DFT results

Cu4La5As4O4Cl2 [No. 139], r2SCAN-relaxed structure by LAK => Fermi velocity averaged over the Fermi surface 5.12 ×10⁵ m/s